Simulation summary

We ran LDA on YCr2Ga2C (P4/mmm) and found that its density of states within about 0.2 eV of the Fermi level is 0.664 states/eV per atom and its largest spin moment on one atom is 0.000 μB.
When Cu2GaPSe4 (I-42m, no. 121) is calculated with LDA, the density of states within about 0.2 eV of the Fermi level is 0.316 states/eV per atom.
We ran LDA on AgCo2Al3 (P4/mmm) and found that its density of states within about 0.2 eV of the Fermi level is 0.508 states/eV per atom.
We ran HSE06 on WTiRuNi (Pmmm, no. 47) and found that its density of states within about 0.2 eV of the Fermi level is 0.682 states/eV per atom and its mean Fermi velocity is 5.151 10⁵ m/s.
We ran HSE06 on NiCuIn4 (P4/mmm, no. 123) and found that its density of states within about 0.2 eV of the Fermi level is 0.292 states/eV per atom.
We ran r2SCAN on TiAgAl (Immm, no. 71) and found that its density of states within about 0.2 eV of the Fermi level is 0.892 states/eV per atom, its Drude plasma energy (mean over directions) is 3.921 eV and its resistivity times mean free path, ρλ (mean over directions) is 11.16 10⁻¹⁶ Ω m².
When W2Mo2Al3Pt (Cmm2, no. 35) is calculated with PBEsol, the density of states within about 0.2 eV of the Fermi level is 0.640 states/eV per atom.
We ran r2SCAN on ZrWS2Te2 (P3m1, no. 156) (at p = 4 GPa) and found that its density of states within about 0.2 eV of the Fermi level is 0.362 states/eV per atom.
When Pt2Zn2Si (P-3m1, no. 164) is calculated with BLYP (remark: doubtful: it relaxed to a cell whose proportions differ from the given one's by over 8%), the density of states within about 0.2 eV of the Fermi level is 0.323 states/eV per atom.
We ran MVS on BaSrCaFeO5 (Imm2, no. 44) and found that its density of states within about 0.2 eV of the Fermi level is 0.282 states/eV per atom, its spin polarisation near the Fermi level is 99.98 % and its largest spin moment on one atom is 3.470 μB.
When Ti4Mo (C2/m, no. 12) is calculated with SOGGA, the density of states within about 0.2 eV of the Fermi level is 1.381 states/eV per atom.
We ran LDA on Sc2TiAuC (P4/mmm) (at 4 GPa) and found that its density of states within about 0.2 eV of the Fermi level is 0.877 states/eV per atom.
We ran HSEsol on CaRhNiSi2 (I-4m2, no. 119) (uniaxially strained by +2.4% along [110], zero transverse strain) and found that its density of states within about 0.2 eV of the Fermi level is 0.442 states/eV per atom, its energy relative to the unstrained cell is 5.069 meV/atom and its uniaxial stress, positive in tension is 3.822 GPa.
When Cu2Zn3 (R-3m) (on the lattice of Pd2Zn3) is calculated with MS-B86bl, the density of states within about 0.2 eV of the Fermi level is 0.233 states/eV per atom.
We ran LDA on V3Mo5 (P4/mmm, no. 123) (at p = 16 GPa) (remark: doubtful: the average over energy may be far from the value at the Fermi level itself, and can even change the other way) and found that its density of states within about 0.2 eV of the Fermi level is 0.532 states/eV per atom.
When AlZrIn6 (P4/mmm, no. 123) (constrained to the MgZrIn6 lattice) is calculated with PBEsol, the density of states within about 0.2 eV of the Fermi level is 0.370 states/eV per atom.
We ran r2SCAN on YAl (Pm-3m) and found that its density of states within about 0.2 eV of the Fermi level is 0.332 states/eV per atom, its mean Fermi velocity is 6.035 10⁵ m/s, its Drude plasma energy (mean over directions) is 3.755 eV and its resistivity times mean free path, ρλ (mean over directions) is 22.96 10⁻¹⁶ Ω m².
We ran r2SCAN on CuNiZn2 (P4/mmm, no. 123) and found that its density of states within about 0.2 eV of the Fermi level is 0.411 states/eV per atom, its mean Fermi velocity is 6.721 10⁵ m/s, its Drude plasma energy (mean over directions) is 7.464 eV, its Drude plasma energy (in the basal plane) is 7.237 eV, its Drude plasma energy (along c) is 7.899 eV and its resistivity times mean free path, ρλ (mean over directions) is 7.092 10⁻¹⁶ Ω m².
When ordered Ir3Si0.5Ge0.5 (I-42m, no. 121) (+0.75% uniaxial strain parallel to [001]) is calculated with HSE06, the density of states within about 0.2 eV of the Fermi level is 0.430 states/eV per atom, the energy relative to the unstrained cell is 1.029 meV/atom and the uniaxial stress, positive in tension is 3.129 GPa.
We ran HSE06+D3(BJ) on Zr2PbAsTe2 (P-4m2, no. 115) and found that its density of states within about 0.2 eV of the Fermi level is 0.256 states/eV per atom.
When TaCu (P-6m2, no. 187) is calculated with vdW-DF, the density of states within about 0.2 eV of the Fermi level is 0.677 states/eV per atom, the mean Fermi velocity is 4.805 10⁵ m/s, the shear modulus (Hill average) is 44.83 GPa, the Young's modulus (Hill average) is 122.3 GPa, the elastic constant C11 is 231.3 GPa and the elastic constant C12 is 171.0 GPa.
We ran r²SCAN+SOC on Cu4Si (Im-3m, no. 229) and found that its density of states within about 0.2 eV of the Fermi level is 0.236 states/eV per atom.
When Ta2Al (Fmmm, no. 69) (constrained to the Mo2Al lattice) is calculated with HSE06, the density of states within about 0.2 eV of the Fermi level is 0.540 states/eV per atom and the mean Fermi velocity is 5.596 10⁵ m/s.
We ran r²SCAN+D3(BJ)-ATM+SOC on VRh2Ir (Ama2, no. 40) and found that its density of states within about 0.2 eV of the Fermi level is 0.523 states/eV per atom.
When MnIrCoGe (F-43m, no. 216) is calculated with SCAN, the density of states within about 0.2 eV of the Fermi level is 0.255 states/eV per atom, the mean Fermi velocity is 5.846 10⁵ m/s, the spin polarisation near the Fermi level is 87.87 % and the largest spin moment on one atom is 3.482 μB.
We ran rSCAN on NbSi (P2_13, no. 198) and found that its density of states within about 0.2 eV of the Fermi level is 0.429 states/eV per atom.
We ran SG4 on SrLi2Al3 (P6/mmm, no. 191) and found that its density of states within about 0.2 eV of the Fermi level is 0.406 states/eV per atom.
When VMoN (P31m, no. 157) is calculated with LDA, the density of states within about 0.2 eV of the Fermi level is 0.798 states/eV per atom.
When MgZr3N (Pmmm, no. 47) is calculated with HISS, the density of states within about 0.2 eV of the Fermi level is 0.321 states/eV per atom.
We ran r2SCAN on LaCo2In2B (P4/mmm, no. 123) and found that its density of states within about 0.2 eV of the Fermi level is 0.379 states/eV per atom, its spin polarisation near the Fermi level is 33.01 % and its largest spin moment on one atom is 1.092 μB.
When LuZn (Pm-3m, no. 221) (constrained to the ScZn lattice) is calculated with r2SCAN, the density of states within about 0.2 eV of the Fermi level is 0.692 states/eV per atom and the mean Fermi velocity is 4.745 10⁵ m/s.
We ran PBEsol+SOC on MoRuGe (P-6m2, no. 187) and found that its density of states within about 0.2 eV of the Fermi level is 0.380 states/eV per atom and its mean Fermi velocity is 5.101 10⁵ m/s.